DFT results

Within PET-OMat-S (machine-learned potential), Si6Ge5Sn in P3m1 is found to have a bulk modulus B of 68 GPa.